We ran r2SCAN meta-GGA on TlAgS [Pnma] and found that its average Bader volume per Tl atom is 28.2 Å3, its average Bader volume per Ag atom is 20.4 Å3 and its average Bader volume per S atom is 24.4 Å3.
When Y3AlSe6 [Cmc21] is calculated with r2SCAN+rVV10, the average volume per atom is 26 Å3/atom.
When C9H5N [P-1] is calculated with r2SCAN+rVV10, the nearest-neighbour C–H distance is 1.08 Å, the dNN(C–C) is 1.21 Å and the nearest-neighbour C–N distance is 1.34 Å.
When CsSbF4 [Pbam] is calculated with r2SCAN meta-GGA, the electron effective mass for density of states calculations is 6.7 mₑ, the effective density of states in the conduction band at 300 K is 4.3e+20 cm^-3, the splitting between the lowest and second-lowest conduction bands is 0.00 eV, the effective mass of holes is 7.2 mₑ, the valence-band density-of-states effective mass is 11 mₑ and the VB effective density of states at 300 K is 9.3e+20 cm^-3.
We ran r2SCAN meta-GGA on BaZn2GeSi [I4mm] and found that its DOS at the Fermi level is 0.16 per eV per atom.
When Hf4MoC3N2 [R-3m] is calculated with r2SCAN meta-GGA, the DOS at the Fermi level is 0.22 per eV per atom.
We ran r2SCAN meta-GGA on YHfPd6 [P4/mmm] and found that its nearest-neighbour Hf–Pd distance is 2.79 Å, its dNN(Pd–Pd) is 2.79 Å and its nearest-neighbour Y–Pd distance is 2.85 Å.
When Y2Sc2Ge2O [I4/mmm] is calculated with r2SCAN meta-GGA, the intensity reflection coefficient at 450 nm is 38 %, the intensity reflection coefficient at 550 nm is 47 %, the intensity reflection coefficient at 633 nm is 42 % and the intensity reflection coefficient at 650 nm is 41 %.